Calculated properties

LiMgVF7 (C2) (element: Li) was studied in r2SCAN+U, where its energy above rivals once emptied of Li equals 66 meV per atom.

LiCaCoF6 (No. 15) (element: Li) was studied in r2SCAN+U, where its energy above rivals once emptied of Li equals 6 meV per atom.

Within r2SCAN, LiMnF4 (No. 14) (element: Li) is found to have an energy above rivals once emptied of Li of 47 meV per atom.

LiCrSiO4 (No. 74) (element: Li) was studied in r2SCAN+U, where its energy above rivals once emptied of Li equals 305 meV per atom.

LiFe2AsO6 (No. 31) (element: Li) was studied in r2SCAN+U, where its energy above rivals once emptied of Li equals 87 meV per atom.

Within r2SCAN+U, LiMn2AsO6 (No. 1) (element: Li) is found to have an energy above rivals once emptied of Li of 91 meV per atom.

rhombohedral Li3Fe2(PO4)3 (element: Li) was studied in r2SCAN+U, where its energy above rivals once emptied of Li equals 177 meV per atom.

LiMgRhCl6 (P2/c) (element: Li) was studied in r2SCAN, where its energy above rivals once emptied of Li equals 100 meV per atom.